| crystal | space group | system | method | result |
|---|---|---|---|---|
| BiRhCa(110) | Pnma, no. 62 | 7.9 Å slab | PET-OMAD-S (machine-learned potential) | surface energy 0.98 J/m2 |
| ZnAg2Sr5 | Fmmm, no. 69 | K on the Sr site (9-fold site), substituted fraction x = 1/20 | r2SCAN+SOC | DOS near E_F (about ±0.4 eV) 0.719 states/eV per atom |
| Cu9NiPt2 | P-3m1, no. 164 | - | SevenNet-0 (machine-learned potential) | lowest optical phonon frequency at Γ (imaginary shown as negative) 66.71 cm-1 |
| NiV | Pnma, no. 62 | Ti on the vanadium site (10-fold site), substituted fraction x = 1/16 | r2SCAN | unit cell dimension a 9.582 Å; lattice parameter b 3.949 Å; cell length c 5.002 Å; mean distance between the dopant and its 10 nearest neighbours 2.545 Å; per-atom volume change ΔV/V_0 0.655 % |